DFT results

At the PBE+D3(BJ) level, rock-salt magnesium sulphide (Fm-3m) (ε_biax = -1% in the (001) plane) shows a reciprocal of the direction-averaged inverse hole effective mass of 0.508 m₀, an energy relative to the unstrained structure of 2.130 meV per atom and an average of the two in-plane principal stresses (tension taken as positive) of -1.998 GPa.
At the GFN1-xTB (tight binding) level, B1 silver(I) chloride (at p = 2 GPa) (remark: doubtful) shows a reciprocal of the direction-averaged inverse hole effective mass of 0.904 m₀.
At the DFT (PBEsol) level, ordered Mg0.5Hg0.5S (P-4m2) ((001) plane strained biaxially by +2%, remaining dimensions unchanged) shows a reciprocal of the direction-averaged inverse hole effective mass of 0.324 m₀, an energy relative to the unstrained structure of 7.303 meV per atom and an average of the two in-plane principal stresses (tension taken as positive) of 2.349 GPa.
At the revTPSS level, Cd2SSe (P-4m2) (-1.6% biaxial strain in the (001) plane) shows a reciprocal of the direction-averaged inverse hole effective mass of 0.236 m₀, an energy relative to the unstrained structure of 2.010 meV per atom and an average of the two in-plane principal stresses (tension taken as positive) of -0.677 GPa.
According to DFT (PBE), rock-salt lead(II) selenide (under uniaxial strain of +2.4% in the [001] direction) has a reciprocal of the direction-averaged inverse hole effective mass of 0.131 m₀, an energy relative to the unstrained structure of 5.322 meV per atom and a tension-positive uniaxial stress of 2.327 GPa. When unstrained PbSe (Fm-3m) is measured, the hole mass is 0.34 m_e (weighted average).
According to r2SCAN+D3(BJ), ordered Mg0.5Zn0.5O (P-6m2) (ε_biax = -1% in the (0001) plane) has a reciprocal of the direction-averaged inverse hole effective mass of 1.016 m₀.
According to DFT (PBE), HfSiC2 (R3m) (ε_biax = +2.4% in the (0001) plane) (remark: doubtful) has a reciprocal of the direction-averaged inverse hole effective mass of 1.502 m₀.
According to LAK, K4Cl3F (Pm-3m) (remark: doubtful) has a reciprocal of the direction-averaged inverse hole effective mass of 4.485 m₀.
At the DFT-LDA level, rorisite (CaFCl) (ε_biax = -3% in the (001) plane) shows a reciprocal of the direction-averaged inverse hole effective mass of 4.983 m₀.
According to GLLB-SC, CdCO3 (cadmium carbonate) (R-3c) (at the lattice parameters of ZnCO3) has a reciprocal of the direction-averaged inverse hole effective mass of 1.480 m₀.
At the DFT (PBE) level, zircon (ZrSiO4) shows a reciprocal of the direction-averaged inverse hole effective mass of 2.447 m₀.
At the DFT-LDA level, CaF2 (calcium fluoride) (Fm-3m) (ε_biax = +2% in the (111) plane) shows a reciprocal of the direction-averaged inverse hole effective mass of 1.945 m₀.
According to DFT (PBE), wurtzite BP (P63mc) has a reciprocal of the direction-averaged inverse hole effective mass of 0.365 m₀.
According to DFT (PBEsol), Föppl-structure lithium peroxide has a reciprocal of the direction-averaged inverse hole effective mass of 3.006 m₀.
At the DFT (PBE) level, GaAl2Sb2As (I-4m2) shows a reciprocal of the direction-averaged inverse hole effective mass of 0.098 m₀, a G_VRH of 32.09 GPa, a VRH-averaged elastic modulus E of 80.24 GPa, a c11 of 102.8 GPa and a c12 of 20.40 GPa.
According to DFT (PBE), ZnSe (zinc(II) selenide) (ε_biax = +0.75% in the (001) plane) has a reciprocal of the direction-averaged inverse hole effective mass of 0.216 m₀, an energy relative to the unstrained structure of 0.466 meV per atom and an average of the two in-plane principal stresses (tension taken as positive) of 0.547 GPa. In experiments on unstrained ZnSe (zincblende, F-43m), the hole mass is 0.6 m_e (300 K).
At the DFT (PBEsol) level, MgZn2SeTe2 (I-4m2) shows a reciprocal of the direction-averaged inverse hole effective mass of 0.259 m₀, a G_VRH of 18.74 GPa, a VRH-averaged elastic modulus E of 49.83 GPa, a c11 of 80.90 GPa and a c12 of 23.72 GPa.
At the PBEsol+D3 level, NaBr (Fm-3m) (on the lattice of NaCl) shows a reciprocal of the direction-averaged inverse hole effective mass of 0.794 m₀.
According to r2SCAN meta-GGA, c-boron arsenide ((001) plane strained biaxially by +2.4%, remaining dimensions unchanged) has a reciprocal of the direction-averaged inverse hole effective mass of 0.208 m₀, an energy relative to the unstrained structure of 16.05 meV per atom and an average of the two in-plane principal stresses (tension taken as positive) of 7.780 GPa.
At the DFT-LDA level, GaSb (gallium antimonide) (at p = 4 GPa) shows a reciprocal of the direction-averaged inverse hole effective mass of 0.075 m₀. In the lab, GaSb (F-43m) at ambient pressure shows a hole mass of 0.4 m_e (298 K).
According to PBE+D3(BJ), BaMg2As2 (P-3m1) (at the lattice parameters of BaMg2Sb2) has a reciprocal of the direction-averaged inverse hole effective mass of 0.205 m₀.
At the GLLB-SC level, Sr2AsBr (R-3m) shows a reciprocal of the direction-averaged inverse hole effective mass of 0.787 m₀.
According to DFT (PBEsol), RbLiO (P4/nmm) (remark: doubtful) has a reciprocal of the direction-averaged inverse hole effective mass of 1.184 m₀, a longitudinal sound speed in the polycrystalline material of 2.793 km/s, a transverse wave speed cT in a polycrystalline solid of 1.826 km/s and a Debye temperature (elastic) of 235.4 K.
According to AM05+SOC, CdTe (cadmium telluride) (ε_biax = -1.5% in the (110) plane) has a reciprocal of the direction-averaged inverse hole effective mass of 0.097 m₀, an energy relative to the unstrained structure of 3.240 meV per atom and an average of the two in-plane principal stresses (tension taken as positive) of -0.975 GPa. When unstrained CdTe (zincblende, F-43m) is measured, the hole mass is 0.66 m_e.